1. CaTaNO2 (I4/mcm), (100) surface, 10.9 Å film: WC CBM depth below vacuum 3.21 eV
2. GaAl4N2P3 (I-4m2, No. 119), (100) surface, 7.2-Å-thick slab: HISS CBM depth below vacuum 3.72 eV
3. SrThCl6 (R-3, No. 148), (10-10) surface, 5.9-Å-thick slab: HSE06 CBM depth below vacuum 2.82 eV
4. Pb2CdSeTe2 (P3m1, No. 156), (11-20) surface, 4.4-Å-thick slab: PBEsol CBM depth below vacuum 3.82 eV
5. B-Ta2O5 (C2/c), (001) surface, 8.1 Å film: r2SCAN CBM depth below vacuum 5.25 eV [measured: Ta2O5 (phase not stated): electron affinity 3.3 eV]
6. TeO2 (Ima2, No. 46), (010) surface, 13.1-Å-thick slab: LAK CBM depth below vacuum 3.93 eV
7. Mn2ZrWO8 (Cmmm, No. 65), (010) surface, 3.5-Å-thick slab: r2SCAN (remark: not the ground state) CBM depth below vacuum 6.01 eV
8. In4GaP5 (I-4, No. 82), (100) surface, 18.3-Å-thick slab: optPBE-vdW CBM depth below vacuum 3.71 eV